Simulation summary

According to PBEsol+D3, BeCdSnSiP₄ (I4̄) has an energy of mixing from BeCdSn2P4 and BeCdSi2P4 in the I-4 structure of 29.28 meV/atom.